α-cesium tin tribromide, (111) biaxial strain, ε = +1.2% | PET-MAD-S 1.6 (machine-learned potential) | volume: 39.8 Å³ per atom
Sr3VMn2O9 [R-3m] | PBE+U | formation energy: -2.59 eV per atom
tetragonal AlLa₂ScSe₆ [No. 123] | DFT-HSE06 | calculated band gap: 0.96 eV
4H-silicon carbide [No. 186], initial space group P63mc | PBE0@PBE | calculated smallest direct gap: 5.062 eV; vs measured: SiC (cubic, F-43m): smallest direct gap 6.0 eV (300 K)